Q: What does r2SCAN with spin-orbit coupling, by independent particles and with the shift to HSE06's gap, at 589 nm give for trigonal Ba8Bi15PO48 [No. 149] (gap: HSE06, wavelength: 589, thickness: 500)?
A: The refractive index at 589 nm including spin-orbit coupling (for photon energies below the direct gap) is 2.09 and the birefringence at 589 nm (if below the direct band gap, with SOC) is 0.095.